DFT results

| crystal | space group | functional | calculated Eg^dir [eV] |
|---|---|---|---|
| Cs4NaNi3O8 | Amm2 | r²SCAN | 0.36 |
| orthorhombic CsSH | Pnma, no. 62 | r²SCAN | 3.86 |
| monoclinic Ag3RbSe2 | C2/m, no. 12 | HSE06 | 0.86 |
| monoclinic IrTeCl | P21/m, no. 11 | r²SCAN+D4 | 0.70 |